Computed values

ordered Ga0.5Al0.25In0.25As0.75Sb0.25 [Cm] was studied in HSEsol+SOC, where its calculated smallest direct gap equals 0.899 eV.

Ag3TlTiS4 [P-43m] was studied in evGW@r2SCAN (remark: doubtful: the step to a band edge, which was taken from another method's bands, may not hold here), where its calculated band gap equals 3.01 eV.

HfGe2Si3N8 [R-3m] was studied in DFT-LDA, where its formation energy equals -0.97 eV per atom.

Within GW (G0W0 from r2SCAN), ordered Cd0.5Zn0.5O [Pmc2_1] is found to have a calculated band gap of 0.97 eV.

CaAg2P (calcium silver phosphide) [Cm] was studied in HSE, where its calculated band gap equals 0.00 eV.

TiTaS3Se [P3m1] was studied in RPA@r2SCAN, where its formation energy equals -1.28 eV per atom.

Within HSE, Al2SSeTe [Cm] (using the Ga2SSeTe cell parameters) is found to have a calculated band gap of 2.13 eV.

Zn2TiO4 (zinc titanium oxide) [P-3m1] was studied in PBEsol+DMFT, where its calculated band gap equals 4.49 eV. Experiment gives Zn2TiO4 (cubic inverse spinel, Fd-3m) an optical gap of 3.56 eV (direct Tauc plot, phase assigned within multiphase powder, diffuse reflectance Tauc plot).

Ag2SnF6 (silver tin fluoride) [P-31m] was studied in AM05, where its mean electronic relative permittivity equals 2.892 and its long-wavelength refractive index (mean over directions) equals 1.701.

HfPt2S3Se3 [P3m1] was studied in rVV10 (remark: doubtful: the gap is so narrow that the bands may be inverted), where its hole mass (harmonic mean over directions) equals 0.580 m_e.

ordered Ba0.5Sr0.5PbO2 [Cmmm] was studied in GGA-PBEsol (remark: doubtful), where its mean electron effective mass equals 0.12 electron masses.

Within LAK, the Ni-Au-Sn compound Ni2AuSn [Fm-3m] is found to have a calculated band gap of 0.00 eV.